First-principles data

crystal, space group, case, method, work function [eV]
Zr₉O₂N₄(101̄3), #165, -, r²SCAN, 2.80
YCo₆P₄(112̄1), #187, -, r²SCAN, 4.17
ScTi₂N(1 0 0), #65, -, r²SCAN, 3.74
WRu₂(1 1 6), #141, -, r²SCAN, 4.95
ScNi₂Ge(3 3 1), #225, spin-paired calculation, r²SCAN, 3.61
A15 Nb₃Al(3 2 1), #223, -, r²SCAN, 3.77
InHf3N2, P63/mmc, (10-10) surface, LDA, 3.73
Sc₂Ni₆Ge(1 0 0), #12, spin-paired calculation, r²SCAN, 3.96
Sc₂TaN₃(2 0 3), #62, -, r²SCAN, 2.12
Ba₃InO(1 1 0), #221, -, r²SCAN, 2.07
Mg2Pd5Te, Pbam, (201) surface, r²SCAN, 4.41
Ac₄Pt₃Te(0001), #194, -, r²SCAN, 4.71